Simulation summary

CaAl [Cmcm] by PET-MAD-S 1.6 (machine-learned potential) => ΔE$_{f}$ -0.2 eV per atom